Formula & Space group & System & Theory & Remark & Result \\
\hline
indium antimonate (InSbO4) & P2_1/c & Cl_O, site 4e at 0.17 0.17 0.37, in the growth that favours it most & r2SCAN with HSE06 band edges & further charges may be stable & formation energy (charge +1, Fermi level at VBM) -0.35 eV \\
barium zirconate (BaZrO3) & I4/mcm & Ba_i, in the growth that favours it most & r2SCAN with HSE06 band edges & - & formation energy (charge +2, Fermi level at VBM) -0.60 eV \\